Simulation summary

GGA-PBEsol predicts that TiGeO₄ [I-4m2] (remark: doubtful: two programs disagree under PBEsol) has a static dielectric constant of 17. GGA-PBEsol gives CaMg₂P₂O₈ [P-3] (keeping the SrMg₂P₂O₈ lattice) a static dielectric constant of 8. r²SCAN gives BaTlO₆I [P312] a static dielectric constant of 12. GGA-PBEsol gives Na₂HgSnSSe₃ [Cm] (remark: doubtful) a static dielectric constant of 11. r²SCAN predicts that RbIO₃ [R3c] has a static dielectric constant of 7. GGA-PBEsol predicts that K₂AgSb [Cmcm] has a static dielectric constant of 12. GGA-PBEsol predicts that Rb₂KInBr₄ [P2/m] (+2% [001] uniaxial strain) has a static dielectric constant of 10. r²SCAN gives KTaO3 [Cmmm] (remark: doubtful: two programs disagree under PBEsol) a static dielectric constant of 98. Experimentally, KTaO3 (cubic, Pm-3m) has a static permittivity of 239 (300 K).